Computed values

| Crystal | Space group | System | Functional | Result |
|---|---|---|---|---|
| MnRu7Si4 (manganese ruthenium silicide) | Cc | far configuration | DFT-PBEsol | near-Fermi-level density of states (DOS, window half-width ≈ 0.4 eV) 0.778 states/eV per atom; spin polarization near the Fermi level -1.91 %; total spin moment ms of the cell 4.977 Bohr magnetons; maximum spin magnetic moment on a single atom 2.431 Bohr magnetons; pair interaction energy (negative = attractive) -0.021 eV |
| BaNiGe (barium nickel germanide) | Cmce | (001) surface, thickness t = 3.9 Å | DFT (r2SCAN) | CBM depth below vacuum 3.76 eV |
| L12 MnPt3 | - | germanium-on-manganese substitution (Ge_Mn), site fraction 1/8 | DFT (r2SCAN) | lattice parameter a 3.913 Å; avg. dopant–NN distance (12 neighbors) 2.772 Å; ΔV_atom/V_atom 0.298 % |
| Ge2Si | Pmm2 | neutral missing germanium atom (v_Ge) (site 5 of 8), Si-rich case, periodic cell with 48 atoms | PET-MAD-S 1.6 (machine-learned potential) | E_form 3.15 eV |
| BeAl2SiN4 | I-42m | lead-on-aluminum substitution (Pb_Al), site fraction 1/16 | DFT-PBEsol | theoretical widest band gap in the vicinity of the Fermi level 2.735 eV; theoretical occupied-unoccupied gap 0.171 eV |
| VSn2O6 (vanadium tin oxide) | C2/m | - | DFT (LDA) | maximum spin magnetic moment on a single atom 1.113 Bohr magnetons |
| InSbO3 | R3m | (11-20) surface, 8.9 Å film | DFT (r2SCAN) | CBM depth below vacuum 3.98 eV |
| NiV2Se4 | - | (010) film, about 8 Å thick | DFT-PBEsol | near-Fermi-level density of states (DOS, window half-width ≈ 0.2 eV) 0.803 states/eV per atom |
| MgZnO2 (magnesium zinc oxide) | Pmma | (100) surface, thickness t = 19.1 Å | vdW-DF2 | CBM depth below vacuum 3.22 eV |
| Zr5C4N | C2/m | oxygen-on-carbon substitution (O_C) (site 2 of 2), site fraction 1/12 | DFT-PBEsol | near-Fermi-level density of states (DOS, window half-width ≈ 0.4 eV) 0.220 states/eV per atom |
| BaCaS2 (barium calcium sulfide) | P63/mmc | (11-20) surface, thickness t = 8.3 Å | hybrid DFT (HSE06) | CBM depth below vacuum 1.47 eV |
| Pb5SnSSe5 | P1 | - | HISS+SOC | theoretical widest band gap in the vicinity of the Fermi level 0.367 eV; theoretical occupied-unoccupied gap 0.367 eV |